Computed values

At the PBEsol level, tetragonal SiS₂ (at 3 gigapascals) shows an average electron effective mass of 0.42 m0.
At the LDA (VWN) level, YSeCl [Pmmn, No. 59] (remark: doubtful) shows an average electron effective mass of 0.64 m0.